Within r2SCAN+D4, a substitutional Se impurity at the As site (Se_As) (site 7 of 7) in monoclinic AlGa5InAs7 (space group Cm) (1 in 21) (remark: doubtful) is found to have a substitution energy of 0.7 eV.

Br substituting for Te (site 1 of 3) in MgHg2Te3 (space group Cc) (1 in 18) was studied in r2SCAN (remark: doubtful), where its substitution energy equals 0.0 eV.

Within PET-OMAD-S (machine-learned potential), a substitutional In impurity at the Sn site (In_Sn) (site 1 of 2) in monoclinic Sn4Pb2S3Se3 (space group P2/m) (1 in 8) is found to have a substitution energy of 0.1 eV.

A substitutional Pd impurity at the Ir site (Pd_Ir) in cubic RhIrY2 (space group Fm-3m) (1 in 8) was studied in PBEsol, where its substitution energy equals -0.2 eV.

Cu substituting for Ni (next to 3 Fe and 9 Ni) in FeNi4 (space group R-3m) (1 in 28) was studied in PET-OMat-S (machine-learned potential), where its substitution energy equals 0.3 eV.

A substitutional Au impurity at the Ir site (Au_Ir) (site 1 of 3) in tetragonal NiIr4La2Ge3 (space group P-4m2) (1 in 12) was studied in PBEsol, where its substitution energy equals 0.9 eV.

A substitutional Pb impurity at the Tl site (Pb_Tl) in cubic Pt2Tl2O7 (space group Fd-3m) (1 in 8) was studied in TM (remark: doubtful: it includes the strain energy of another functional's geometry), where its substitution energy equals -0.2 eV.

Within r2SCAN, a substitutional Be impurity at the Ni site (Be_Ni) in L12 Ni3Ge (1 in 24) is found to have a substitution energy of -0.2 eV.

Within PET-OMat-S (machine-learned potential), a substitutional Zr impurity at the Y site (Zr_Y) (next to 3 As, 2 Bi and 1 Se) in monoclinic BiY4As2Se (space group P2/m) (1 in 16) is found to have a substitution energy of 1.2 eV.

A substitutional Pb atom (Pb_Al) in hcp Al (1 in 48) was studied in LDA (remark: doubtful: it includes the strain energy of another functional's geometry), where its substitution energy equals 1.4 eV.

A substitutional Pd impurity at the Ni site (Pd_Ni) (next to 5 Co, 2 Fe and 5 Ni) in monoclinic Ni4Co3Fe2 (space group C2/m) (1 in 16) was studied in MACE-MPA-0 (machine-learned potential), where its substitution energy equals 0.3 eV.

A substitutional Ru impurity at the Ir site (Ru_Ir) in ullmannite-type IrSbSe (1 in 8) was studied in PBEsol, where its substitution energy equals 0.9 eV.

Mn substituting for Sc in ScNiZn4 (space group Pmma) (1 in 4) was studied in PBEsol, where its substitution energy equals 2.3 eV.

A substitutional Se impurity at the As site (Se_As) (site 2 of 5) in monoclinic Al5InAs5Sb (space group Pm) (1 in 20) was studied in PBEsol, where its substitution energy equals 0.3 eV.

Sc substituting for Zr (site 1 of 2) in MgZr6Sn (space group P-6m2) (1 in 18) was studied in r2SCAN, where its substitution energy equals 0.1 eV.

Within r2SCAN, V substituting for Ge in orthorhombic MgGeN2 (space group Pna21) (1 in 8) is found to have a substitution energy of -1.2 eV.